{"formula": "Ti2TaCu6", "sg": "P6/mmm", "case": "at 4.5 GPa", "xc": "TM", "electronic density of states near the Fermi level (within about 0.2 eV) [states/eV per atom]": 0.472}
{"formula": "Zr3Co2Sn3", "sg": "P-62m", "xc": "GGA-PBEsol", "electronic density of states near the Fermi level (within about 0.2 eV) [states/eV per atom]": 0.699}
{"formula": "V3Re2Al", "sg": "P4/mmm", "case": "on the lattice of V3Ta2Al", "xc": "r²SCAN+rVV10", "electronic density of states near the Fermi level (within about 0.2 eV) [states/eV per atom]": 0.630, "spin polarization near the Fermi level [%]": 58.77, "maximum site-projected spin moment [μB]": 1.096}
{"formula": "Ta2HfS2Se4", "sg": "P3m1", "case": "at 1 GPa", "xc": "EV93", "electronic density of states near the Fermi level (within about 0.2 eV) [states/eV per atom]": 0.577}
{"formula": "FeCo4Pt", "sg": "P6/mmm", "case": "+4.5% shear strain between [0001] and [11-20]", "xc": "GGA-PBEsol", "electronic density of states near the Fermi level (within about 0.2 eV) [states/eV per atom]": 0.800, "spin polarization near the Fermi level [%]": -64.86, "maximum site-projected spin moment [μB]": 2.677, "ΔE vs. the undeformed cell [meV/atom]": 3.883, "shearing stress (τ) [GPa]": 2.421}
{"formula": "LaNiRhSn2", "sg": "P4/nmm", "xc": "MS1", "electronic density of states near the Fermi level (within about 0.2 eV) [states/eV per atom]": 0.464}
{"formula": "YPt2Ge2", "sg": "P4/nmm", "xc": "DFT-LDA", "electronic density of states near the Fermi level (within about 0.2 eV) [states/eV per atom]": 0.550}
{"formula": "3R-CaGe2", "sg": "R-3m", "xc": "PBEsol+D3", "electronic density of states near the Fermi level (within about 0.2 eV) [states/eV per atom]": 0.198, "avg. Fermi velocity vF [10⁵ m/s]": 4.526}
{"formula": "NiSi (nickel monosilicide)", "sg": "Pmmn", "case": "+2.4% shear strain between [100] and [001]", "xc": "vdW-DF-cx", "electronic density of states near the Fermi level (within about 0.2 eV) [states/eV per atom]": 0.278, "avg. Fermi velocity vF [10⁵ m/s]": 5.846}
{"formula": "L12 Mn3Ge", "sg": "Pm-3m", "case": "+1.6% biaxial strain in the (111) plane, other dimensions held", "xc": "r2SCAN meta-GGA", "remark": "doubtful", "electronic density of states near the Fermi level (within about 0.2 eV) [states/eV per atom]": 0.747, "spin polarization near the Fermi level [%]": -25.37}
{"formula": "Zr2BiAs", "sg": "R-3m", "xc": "GGA-PBEsol", "electronic density of states near the Fermi level (within about 0.2 eV) [states/eV per atom]": 0.440, "avg. Fermi velocity vF [10⁵ m/s]": 3.755, "GH [GPa]": 52.22, "VRH-averaged elastic modulus E [GPa]": 134.2, "C11 [GPa]": 164.5, "C12 [GPa]": 57.88}
{"formula": "Mn4FePtCo4", "sg": "P4mm", "xc": "GGA-PBEsol", "electronic density of states near the Fermi level (within about 0.2 eV) [states/eV per atom]": 1.000, "spin polarization near the Fermi level [%]": 54.21, "GH [GPa]": 97.32, "VRH-averaged elastic modulus E [GPa]": 254.2, "C11 [GPa]": 299.6, "C12 [GPa]": 162.9}
{"formula": "CaCrO2", "sg": "P4/mmm", "case": "on the lattice of CaCuO2", "xc": "LDA (VWN)", "electronic density of states near the Fermi level (within about 0.2 eV) [states/eV per atom]": 0.804, "avg. Fermi velocity vF [10⁵ m/s]": 2.347, "spin polarization near the Fermi level [%]": 48.88, "maximum site-projected spin moment [μB]": 1.773}
{"formula": "AgCu2Cl4", "sg": "P-42m", "case": "at 2 GPa", "xc": "GFN1-xTB (tight binding)", "remark": "doubtful: the average over energy may be far from the value at the Fermi level itself, and can even change the other way", "electronic density of states near the Fermi level (within about 0.2 eV) [states/eV per atom]": 2.119}
{"formula": "Sc5Ag4Cd", "sg": "P4/mmm", "case": "on the lattice of Sc5Ag4In", "xc": "r²SCAN-L", "electronic density of states near the Fermi level (within about 0.2 eV) [states/eV per atom]": 0.860}
{"formula": "B2 WMo", "sg": "Pm-3m", "case": "+2% biaxial strain in the (001) plane, other dimensions held", "xc": "TPSS", "electronic density of states near the Fermi level (within about 0.2 eV) [states/eV per atom]": 0.530, "avg. Fermi velocity vF [10⁵ m/s]": 6.068, "ΔE vs. the undeformed cell [meV/atom]": 26.40, "average of the two in-plane principal stresses (tension taken as positive) [GPa]": 13.02}